Computed values

Formula	Symmetry	System	Functional	Result
monoclinic Ni4Pt3Co	C2/m	-	r2SCAN	volume per atom 12.7 Å³ per atom
AsInPbCl6	P312	-	HSE06	ΔEf -0.86 eV per atom
tetragonal La8As4Sb3P	I4/mmm	-	PBEsol	volume per atom 30.2 Å³ per atom
RbAlSe2O8	P-3m1	at 8 GPa	r2SCAN	median of the optical transition energies 11.93 eV